First-principles data

wurtzite boron nitride(10-10) surface, 8.8 Å thick layer by DFT-LDA => computed band-gap energy 3.67 eV; vs experimental value: bulk BN (phase not stated): band gap = 6.4 eV (300 K, indirect)